Compound & System & Theory & Remark & E_TS − E_min for diffusion (TS: highest point of the easiest path through the glass, min: lowest-energy site) [eV] \\
\hline
ZnSnO3 glass & one H2O molecule, at one cell's bottleneck, in a ring of 3 Sn, 2 Zn and 5 O atoms, centred 1.67 Å from the nearest atom of the undisturbed glass, closest contact H to O 1.27 Å & r2SCAN+rVV10 & not checked against measurements; a learned potential made the glass; bonds of the glass change; for the intact gas, which may also react with the glass; the energy may include a settling of the glass; a lower site may be missing & 3.14 \\
TiSi2O6 glass & one Xe atom, at one cell's bottleneck, in a ring of 4 Ti, 4 Si and 8 O atoms, centred 1.49 Å from the nearest atom of the undisturbed glass, closest contact Xe to O 2.76 Å & r2SCAN+rVV10 & not checked against measurements; a learned potential made the glass; bonds of the glass change; counted from a lower form of the glass & 2.42 \\